When ZrVS2 [Pmma] is calculated with SevenNet-l3i5 (machine-learned potential) (remark: without LO-TO splitting), the maximum zone-center phonon frequency (no LO-TO splitting) is 333 cm⁻¹.

We ran r2SCAN on FeTl3 [#136] and found that its enthalpy of formation is 0.3 eV atom⁻¹.

When ordered Sn0.8Ge0.2Te [#166] is calculated with PBEsol (remark: without LO-TO splitting), the maximum zone-center phonon frequency (no LO-TO splitting) is 144 cm⁻¹.

We ran PBEsol on ordered Ga0.375Al0.625As [#1] and found that its computed band gap E_g is 1.2 eV.